Simulation summary

Cr₃O₆Sr (C2/m, No. 12) by r²SCAN => net magnetic moment 0.80 μB/atom
CrNbS₄, 2D sheet by PBEsol => net magnetic moment 0.16 μB/atom